Calculations on Y,Sc-codoped t-Hf₀.₅Zr₀.₅O₂ (P42/nmc) with 6.25% Y and 6.25% Sc on the cation sublattice and 3.12% of O sites vacant for charge compensation (no applied stress, one SQS realization with cell contents Hf₁₄Zr₁₄Y₂Sc₂O₆₂) with DFT-LDA (remark: not checked against measurements) yield a shortest edge of the pseudocubic cell of 5.035 Å, a middle edge of the pseudocubic cell of 5.036 Å and a longest edge of the pseudocubic cell of 5.076 Å.

With GGA-PBEsol, we obtain for tetragonal P42/nmc Hf₀.₅Zr₀.₅O₂ with Er substituting 6.25% of the cation sites and charge-compensating vacancies on 1.56% of the O sites (in-plane lattice fixed to the polar phase's (111) plane at -2% biaxial strain, most stable orientation of this phase, one Hf₁₅Zr₁₅Er₂O₆₃ special quasirandom structure) (remark: not checked against measurements; the tetragonal cell is distorted, and is tetragonal only on average) a shortest edge of the pseudocubic cell of 5.074 Å, a middle edge of the pseudocubic cell of 5.076 Å and a longest edge of the pseudocubic cell of 5.185 Å.

With DFT-LDA, we obtain for monoclinic (P21/c) HfO2 with N on 6.25% of the anion sites and compensating vacancies on 3.12% of the O sites (stress-free, Hf32O58N4 cell) (remark: not checked against measurements) a shortest edge of the pseudocubic cell of 5.071 Å, a middle edge of the pseudocubic cell of 5.133 Å and a longest edge of the pseudocubic cell of 5.235 Å.

With r²SCAN+rVV10, we obtain for tetragonal P42/nmc ZrO₂ with Ni substituting 3.12% of the cation sites and charge-compensating vacancies on 1.56% of the O sites (no applied stress, one SQS realization with cell contents Zr₃₁NiO₆₃) (remark: not checked against measurements) a shortest edge of the pseudocubic cell of 5.078 Å, a middle edge of the pseudocubic cell of 5.078 Å and a longest edge of the pseudocubic cell of 5.183 Å.

Calculations on Gd,Si-codoped t-HfO₂ (P42/nmc) with 6.25% Gd and 3.12% Si on the cation sublattice and 1.56% of O sites vacant for charge compensation (no applied stress, one SQS realization with cell contents Hf₂₉Gd₂SiO₆₃) with r²SCAN (remark: not checked against measurements; the tetragonal cell is distorted, and is tetragonal only on average) yield a shortest edge of the pseudocubic cell of 5.078 Å, a middle edge of the pseudocubic cell of 5.126 Å and a longest edge of the pseudocubic cell of 5.203 Å.

With r²SCAN, we obtain for Ge-doped polar orthorhombic ZrO₂ (Pca2₁) with Ge on 6.25% of cation sites (in-plane lattice fixed to the polar phase's (001) plane at +3% biaxial strain, most stable orientation of this phase, one Zr₃₀Ge₂O₆₄ special quasirandom structure) (remark: not checked against measurements) a shortest edge of the pseudocubic cell of 4.980 Å, a middle edge of the pseudocubic cell of 5.205 Å and a longest edge of the pseudocubic cell of 5.478 Å.

Calculations on P21/c-phase ZrO₂ with 6.25% of cation sites Y, 3.12% of cation sites Si and 1.56% of O sites vacant to compensate charge (no applied stress, one SQS realization with cell contents Zr₂₉Y₂SiO₆₃) with DFT-LDA (remark: not checked against measurements) yield a shortest edge of the pseudocubic cell of 5.107 Å, a middle edge of the pseudocubic cell of 5.168 Å and a longest edge of the pseudocubic cell of 5.278 Å.

Calculations on Si-doped polar orthorhombic Hf₀.₅Zr₀.₅O₂ (Pca2₁) with Si on 6.25% of cation sites (in-plane lattice fixed to the polar phase's (001) plane at +2% biaxial strain, most stable orientation of this phase, one Hf₁₅Zr₁₅Si₂O₆₄ special quasirandom structure) with r²SCAN+rVV10 (remark: not checked against measurements) yield a shortest edge of the pseudocubic cell of 4.973 Å, a middle edge of the pseudocubic cell of 5.123 Å and a longest edge of the pseudocubic cell of 5.400 Å.

Calculations on ZrO₂, tetragonal, S.G. P42/nmc, 6.25% of cation sites occupied by Ti (no applied stress, one SQS realization with cell contents Zr₃₀Ti₂O₆₄) with HSE (remark: not checked against measurements) yield a shortest edge of the pseudocubic cell of 5.066 Å, a middle edge of the pseudocubic cell of 5.068 Å and a longest edge of the pseudocubic cell of 5.216 Å.

With r²SCAN, we obtain for O-deficient, Mn-doped monoclinic Hf₀.₅Zr₀.₅O₂ (P21/c), 3.12% of cation sites holding Mn and 1.56% of O sites empty for charge neutrality (no applied stress, one SQS realization with cell contents Zr₁₆Hf₁₅MnO₆₃) (remark: not checked against measurements) a shortest edge of the pseudocubic cell of 5.139 Å, a middle edge of the pseudocubic cell of 5.198 Å and a longest edge of the pseudocubic cell of 5.315 Å.

Calculations on Ga,Ta:HfO₂, orthorhombic Pbcn, 12.5% Ga + 12.5% Ta on cation sites (no applied stress, one SQS realization with cell contents Hf₂₄Ga₄Ta₄O₆₄) with GGA-PBEsol (remark: not checked against measurements) yield a shortest edge of the pseudocubic cell of 4.849 Å, a middle edge of the pseudocubic cell of 5.136 Å and a longest edge of the pseudocubic cell of 5.677 Å.

Calculations on Hf₀.₅Zr₀.₅O₂, tetragonal, S.G. P42/nmc, 6.25% of cation sites occupied by Ti (in-plane lattice fixed to the polar phase's (111) plane at -1% biaxial strain, most stable orientation of this phase, one Hf₁₅Zr₁₅Ti₂O₆₄ special quasirandom structure) with r²SCAN+rVV10 (remark: not checked against measurements; the tetragonal cell is distorted, and is tetragonal only on average) yield a shortest edge of the pseudocubic cell of 5.067 Å, a middle edge of the pseudocubic cell of 5.090 Å and a longest edge of the pseudocubic cell of 5.210 Å.

Calculations on antipolar orthorhombic (Pbca) HfO₂ co-doped with 12.5 cat.% La and 6.25 cat.% W (no applied stress, one SQS realization with cell contents Hf₂₆La₄W₂O₆₄) with r²SCAN (remark: not checked against measurements) yield a shortest edge of the pseudocubic cell of 5.096 Å, a middle edge of the pseudocubic cell of 5.140 Å and a longest edge of the pseudocubic cell of 5.298 Å.

With DFT-LDA, we obtain for tetragonal (P42/nmc) HfO₂ co-doped with 3.12 at.% Ba and 6.25 at.% Nb (cation basis) (no applied stress, one SQS realization with cell contents Hf₂₉Nb₂BaO₆₄) (remark: not checked against measurements; the tetragonal cell is distorted, and is tetragonal only on average) a shortest edge of the pseudocubic cell of 5.048 Å, a middle edge of the pseudocubic cell of 5.050 Å and a longest edge of the pseudocubic cell of 5.106 Å.

With r²SCAN, we obtain for (La, Ta) co-doped monoclinic HfO₂ (P21/c) with 12.5% La and 12.5% Ta on the cation sites (no applied stress, one SQS realization with cell contents Hf₂₄La₄Ta₄O₆₄) (remark: not checked against measurements) a shortest edge of the pseudocubic cell of 5.174 Å, a middle edge of the pseudocubic cell of 5.256 Å and a longest edge of the pseudocubic cell of 5.339 Å.

With r²SCAN+rVV10, we obtain for O-deficient, Gd-doped monoclinic ZrO₂ (P21/c), 6.25% of cation sites holding Gd and 1.56% of O sites empty for charge neutrality (in-plane lattice fixed to the polar phase's (001) plane at +3% biaxial strain, most stable orientation of this phase, one Zr₃₀Gd₂O₆₃ special quasirandom structure) (remark: not checked against measurements) a shortest edge of the pseudocubic cell of 5.145 Å, a middle edge of the pseudocubic cell of 5.240 Å and a longest edge of the pseudocubic cell of 5.435 Å.

Calculations on the nonpolar orthorhombic Pbcn polymorph of HfO₂ in which La occupies 6.25% of the metal positions and F occupies 3.12% of the anion positions (no applied stress, one SQS realization with cell contents Hf₃₀La₂O₆₂F₂) with r²SCAN+rVV10 (remark: not checked against measurements) yield a shortest edge of the pseudocubic cell of 4.964 Å, a middle edge of the pseudocubic cell of 5.227 Å and a longest edge of the pseudocubic cell of 5.726 Å.

Calculations on aluminum and fluorine co-doped monoclinic ZrO₂ (P21/c) with cation-site and anion-site dopant fractions of 3.12% and 1.56% respectively (no applied stress, one SQS realization with cell contents Zr₃₁AlO₆₃F) with r²SCAN+rVV10 (remark: not checked against measurements) yield a shortest edge of the pseudocubic cell of 5.130 Å, a middle edge of the pseudocubic cell of 5.199 Å and a longest edge of the pseudocubic cell of 5.318 Å.

Calculations on tetragonal (P42/nmc) HfO₂ co-doped with 6.25 at.% La and 6.25 at.% Ta (cation basis) (in-plane lattice fixed to the polar phase's (001) plane at 0% biaxial strain, most stable orientation of this phase, one Hf₂₈La₂Ta₂O₆₄ special quasirandom structure) with DFT-LDA (remark: not checked against measurements; the tetragonal cell is distorted, and is tetragonal only on average) yield a shortest edge of the pseudocubic cell of 5.017 Å, a middle edge of the pseudocubic cell of 5.058 Å and a longest edge of the pseudocubic cell of 5.203 Å.

Calculations on tetragonal (P42/nmc) Hf₀.₅Zr₀.₅O₂ co-doped with 12.5 at.% Ga and 12.5 at.% Ta (cation basis) (no applied stress, one SQS realization with cell contents Hf₁₂Zr₁₂Ga₄Ta₄O₆₄) with DFT-LDA (remark: not checked against measurements) yield a shortest edge of the pseudocubic cell of 4.981 Å, a middle edge of the pseudocubic cell of 4.985 Å and a longest edge of the pseudocubic cell of 5.149 Å.

With DFT-LDA, we obtain for tetragonal P42/nmc ZrO₂ with Gd substituting 12.5% of the cation sites and charge-compensating vacancies on 3.12% of the O sites (in-plane lattice fixed to the polar phase's (111) plane at 0% biaxial strain, most stable orientation of this phase, one Zr₂₈Gd₄O₆₂ special quasirandom structure) (remark: not checked against measurements; the tetragonal cell is distorted, and is tetragonal only on average) a shortest edge of the pseudocubic cell of 5.100 Å, a middle edge of the pseudocubic cell of 5.105 Å and a longest edge of the pseudocubic cell of 5.109 Å.

Calculations on antipolar orthorhombic (Pbca) Hf0.5Zr0.5O2 with Ce on 25% of the cation sites (stress-free, one quasi-random Hf12Zr12Ce8O64 cell) with r²SCAN+rVV10 yield a shortest edge of the pseudocubic cell of 5.140 Å, a middle edge of the pseudocubic cell of 5.172 Å and a longest edge of the pseudocubic cell of 5.310 Å.

With r²SCAN+rVV10, we obtain for the monoclinic P21/c phase of HfO₂ with 6.25 cat.% Sc, a compensating O-vacancy site fraction of 1.56% and an uncompensated one of 3.12% (no applied stress, one SQS realization with cell contents Hf₃₀Sc₂O₆₁) (remark: not checked against measurements) a shortest edge of the pseudocubic cell of 5.093 Å, a middle edge of the pseudocubic cell of 5.169 Å and a longest edge of the pseudocubic cell of 5.250 Å.

Calculations on non-polar orthorhombic (Pbcn) HfO2 with Ce on 12.5% of the cation sites, with the dopants clustered on neighbouring sites (stress-free, Hf28Ce4O64 cell) with GGA-PBEsol yield a shortest edge of the pseudocubic cell of 4.994 Å, a middle edge of the pseudocubic cell of 5.218 Å and a longest edge of the pseudocubic cell of 5.667 Å.